Calculated properties

| compound | system | theory | remark | vertical photoionization energy (hole release from charge +2) [eV] |
|---|---|---|---|---|
| m-HfO₂ | Ni-on-Hf substitution, net spin 2 μB at charge +2 and 1 μB at charge +1 | HSE06 | the same atoms are lower as another defect; the host also self-traps holes; such energies were too low in their lab check | 1.32 |